Calculated properties

With GGA-PBE, we obtain for MgNi2Cl6 [Fdd2] a magnetic moment of 0.0 μB/atom.
With GGA-PBE, we obtain for CaNiC2 [P1] a theoretical density of 4.01 g/cm³, a formation energy ΔE_cp relative to the most competing phases of 4 meV/atom and a cohesion energy of 5.78 eV atom⁻¹.
With r2SCAN+U, we obtain for AgF₅Fe [C2/c] a magnetic moment of 0.0 μB/atom.
Calculations on Cl₃CrRb [Imma] with r2SCAN+U+rVV10 yield a theoretical density of 2.66 g/cm³ and a formation energy ΔE_cp relative to the most competing phases of 66 meV/atom.
Calculations on AsF₈Ta [P1] with r2SCAN+D4 yield a calculated E_g of 6.1 eV.
With r2SCAN+rVV10, we obtain for BaCl₆Ge [P6₃/m] an enthalpy of formation of -1.7 eV atom⁻¹.
With r²SCAN, we obtain for Ba2PbUO6 [Fm-3m] a V/N of 18 Å^3/atom.
With r²SCAN, we obtain for CsCu3O4 [P4/mmm] a calculated E_g (direct) of 1.22 eV.
Calculations on Mn₂PtRh [Fm3̄m] (transition: Curie) with r2SCAN linear response, Monte Carlo yield a linear-response Curie temperature T_C of 430 K.
Calculations on AsAu₂Li [Cmme] with r²SCAN yield a V/N of 22 Å^3/atom.
Calculations on Br₉Cs₃V₂ [P3̄m1] with r2SCAN+U+rVV10 (remark: the magnetic order is undecided) yield a magnetic moment of 0.0 μB/atom.
With HSE, we obtain for GaO₄Ru [P2₁/c] an enthalpy of formation of -1.3 eV atom⁻¹.
Calculations on Fe₂MnO₆Tc [Pc] with r2SCAN+U yield a calculated E_g of 1.2 eV.
With r2SCAN+U, we obtain for F₆MnNa₂Pd [P2₁/c] a V/N of 13 Å^3/atom.
With r2SCAN+rVV10, we obtain for AgCaI₃ [C2/m] a calculated E_g of 3.2 eV.
With HSE, we obtain for O₉V₄ [Cm] a calculated E_g (direct) of 0.80 eV.
With HSE, we obtain for BaLa₂O₅Pd [P4/mbm] a calculated E_g (direct) of 4.33 eV.
Calculations on Pt₃Si₂Sr [P6/mmm] with r²SCAN yield a magnetic moment of 0.0 μB/atom.
With r2SCAN+rVV10, we obtain for KPtTe2 [C2/m] a theoretical density of 6.81 g/cm³, a formation energy ΔE_cp relative to the most competing phases of 52 meV/atom and a cohesion energy of 3.70 eV atom⁻¹.
With r2SCAN+U, we obtain for CoCrFeO₄ [Imma] a theoretical density of 5.17 g/cm³.
Calculations on K₂P₂Pd [Cmcm] with HSE yield a calculated E_g of 1.8 eV.
Calculations on InScSeTe [R3m] with r2SCAN+rVV10 yield a V/N of 28 Å^3/atom.
With r²SCAN, we obtain for Os2VAl [Pm-3m] a theoretical density of 14.09 g/cm³, a formation energy ΔE_cp relative to the most competing phases of 18 meV/atom, a cohesion energy of 6.68 eV atom⁻¹ and a density of states at the Fermi level of 0.21 per eV per atom.
With r2SCAN+D4, we obtain for As₂GeS₅ [P2₁] an enthalpy of formation of -0.2 eV atom⁻¹.
Calculations on Li₃Pd [Fm3̄m] with GGA-PBE yield a magnetic moment of 0.0 μB/atom.
Calculations on CsCuSe [P4/nmm] with r²SCAN yield a calculated E_g of 0.9 eV.
With r²SCAN, we obtain for AcRh [Fm-3m] a V/N of 27 Å^3/atom.
With PBEsol+DMFT at 600 K, we obtain for Mn₃NaNb₄O₁₂ [Im3̄] (double counting: following, kelvin: 600) a minimum of the magnetic-ion character at the VBM and at the CBM (DMFT, 0 if gapless or if the gap is set by a wide band) of 0.0 % and a DMFT average long-lived local moment per Mn atom of 4.8 Bohr magnetons.
Calculations on CrO₈RbS₂ [P3̄] with r2SCAN+U yield an enthalpy of formation of -1.9 eV atom⁻¹.
Calculations on orthorhombic Cs₂MoO₄ with r2SCAN+U yield a calculated E_g (direct) of 5.11 eV.
With r²SCAN, we obtain for NaLi2As [P63/mmc] a V/N of 19 Å^3/atom.
Calculations on I₄Sr₃ [P6₃/mmc] with r2SCAN+rVV10 yield a calculated E_g (direct) of 0.37 eV.